DFT results

r2SCAN gives Mo2V9 in C2/m, monoclinic a bulk modulus of 196 GPa. r2SCAN predicts that CaIrSi in Pnma, orthorhombic has a bulk modulus of 125 GPa. r2SCAN gives CrPt6Ta in P4/mmm, tetragonal a bulk modulus of 252 GPa. r2SCAN+U gives F5K2V in Immm, orthorhombic a bulk modulus of 41 GPa. r2SCAN gives Ag4Mg5Pd in P4/mmm, tetragonal a bulk modulus of 75 GPa. r2SCAN+rVV10 gives C26H24N2O6 in P-1, triclinic a bulk modulus of 14 GPa. r2SCAN+U gives MoO15Sr5Ti4 in Cmmm, orthorhombic a bulk modulus of 185 GPa. r2SCAN gives Cu8Ni in I4/mmm, tetragonal a bulk modulus of 171 GPa.